Computed values

Formula & Space group & Theory & Result \\
\hline
Cs3CeU2S6 & C2/m, #12 & DFT-HSE06 & calculated Eg^dir 0.88 eV \\
Cs2PuSe2Cl2 & I4/mmm, #139 & r²SCAN+rVV10 & formation energy from the elements -1.95 eV/atom \\
LiCa3RuO6 & R-3c & r²SCAN shifted to the HSE06 gap & static index of refraction (electronic only) 2.17; electronic contribution to the dielectric constant 4.71; refractive index at 589 nm 2.32; birefringence Δn at long wavelengths 0.019; birefringence value (Δn) at λ = 589 nm 0.033; Vd 7.3 \\
Zn4MnSe5 & P3m1 & DFT-r2SCAN & average partial charge on zinc by Bader partitioning 0.84 e; average partial charge on manganese by Bader partitioning 1.12 e; average partial charge on selenium by Bader partitioning -0.90 e \\